Calculated properties

AsPPd₆Pt₂ (space group Cm, #8) / vdW-DF / calculated band gap: 0.0 eV
AgAuBr₁₀K₄ (space group P4mm, #99) / PBEsol / volume: 32 Å³/atom